Computed values

[r²SCAN] a-Lu0.7Zr0.3O1.65/ML molybdenum diselenide gate stack (remark: a learned potential made the glass; this method failed its lab check): insulator density = 8.096 g cm⁻³, ε∞ of the gate dielectric = 3.914
[r²SCAN] a-MgO0.73N0.18/silicon gate stack (remark: a learned potential made the glass; this method failed its lab check): insulator density = 2.819 g cm⁻³, ε∞ of the gate dielectric = 3.378
[r²SCAN] amorphous AlYO3 on GaN (remark: a learned potential made the glass): insulator density = 4.063 g cm⁻³, ε∞ of the gate dielectric = 3.221
[r²SCAN] a-Ca0.6Hf0.4O1.4/indium arsenide gate stack (remark: a learned potential made the glass; this method failed its lab check): insulator density = 5.374 g cm⁻³, ε∞ of the gate dielectric = 3.384
[r²SCAN] amorphous Al0.6Si0.4N1.13 on GaN (remark: a learned potential made the glass): insulator density = 2.848 g cm⁻³, ε∞ of the gate dielectric = 4.014
[r²SCAN] amorphous Hf0.6La0.4O1.54N0.17 on GaN (remark: a learned potential made the glass): insulator density = 7.912 g cm⁻³, ε∞ of the gate dielectric = 4.410
[r²SCAN] amorphous Ga2Hf2O7 on GaN (remark: a learned potential made the glass): insulator density = 7.171 g cm⁻³, ε∞ of the gate dielectric = 3.766
[r²SCAN] amorphous La0.7B0.3O1.29N0.14 on GaN (remark: a learned potential made the glass): insulator density = 5.446 g cm⁻³, ε∞ of the gate dielectric = 3.901
[r²SCAN] a-Ga0.9Sn0.1O1.55/4H-SiC gate stack (remark: a learned potential made the glass): insulator density = 5.217 g cm⁻³, ε∞ of the gate dielectric = 3.542
[r²SCAN] amorphous La0.8Si0.2O0.97N0.42 on 4H-SiC (remark: a learned potential made the glass): insulator density = 5.677 g cm⁻³, ε∞ of the gate dielectric = 4.624
[r²SCAN] a-Hf0.7Sm0.3O1.85/gallium nitride gate stack (remark: a learned potential made the glass): insulator density = 8.267 g cm⁻³, ε∞ of the gate dielectric = 3.978
[r²SCAN] a-Tm0.7Al0.3O1.29N0.14/gallium nitride gate stack (remark: a learned potential made the glass): insulator density = 7.648 g cm⁻³, ε∞ of the gate dielectric = 3.721
[r²SCAN] a-Ti0.6Nd0.4O1.8/InGaP2 gate stack (remark: a learned potential made the glass; this method failed its lab check): insulator density = 4.973 g cm⁻³, ε∞ of the gate dielectric = 4.408
[r²SCAN] amorphous Y0.9Al0.1O1.5 on Ge (remark: a learned potential made the glass; this method failed its lab check): insulator density = 4.790 g cm⁻³, ε∞ of the gate dielectric = 3.676
[r²SCAN] amorphous Ta0.6Si0.4O2.3 on Ge (remark: a learned potential made the glass; this method failed its lab check): insulator density = 5.042 g cm⁻³, ε∞ of the gate dielectric = 3.119
[r²SCAN] amorphous Hf0.6Sc0.4O1.8 on monolayer WSe2 (remark: a learned potential made the glass; this method failed its lab check): insulator density = 7.008 g cm⁻³, ε∞ of the gate dielectric = 4.088
[r²SCAN] a-Sc0.6Ge0.4O1.7/4H-SiC gate stack (remark: a learned potential made the glass): insulator density = 3.811 g cm⁻³, ε∞ of the gate dielectric = 3.462
[r²SCAN] a-Ti0.5Y0.5O1.07N0.46/germanium gate stack (remark: a learned potential made the glass; this method failed its lab check): insulator density = 4.408 g cm⁻³, ε∞ of the gate dielectric = 5.058
[r²SCAN] amorphous Ga0.8Tm0.2O1.5 on GaN (remark: a learned potential made the glass): insulator density = 5.876 g cm⁻³, ε∞ of the gate dielectric = 3.444
[r²SCAN] a-Si0.8Hf0.2O2/indium arsenide gate stack (remark: a learned potential made the glass; this method failed its lab check): insulator density = 3.265 g cm⁻³, ε∞ of the gate dielectric = 2.344
[r²SCAN] a-Ti0.6Ca0.4O1.6/ML tungsten diselenide gate stack (remark: a learned potential made the glass; this method failed its lab check): insulator density = 3.216 g cm⁻³, ε∞ of the gate dielectric = 3.808
[r²SCAN] a-Y0.9Al0.1O1.29N0.14/4H-SiC gate stack (remark: a learned potential made the glass): insulator density = 4.783 g cm⁻³, ε∞ of the gate dielectric = 3.932
[r²SCAN] a-Ta0.7In0.3O2.2/gallium nitride gate stack (remark: a learned potential made the glass): insulator density = 6.714 g cm⁻³, ε∞ of the gate dielectric = 3.794
[r²SCAN] amorphous Hf0.9Si0.1O2 on InAs (remark: a learned potential made the glass; this method failed its lab check): insulator density = 8.129 g cm⁻³, ε∞ of the gate dielectric = 3.819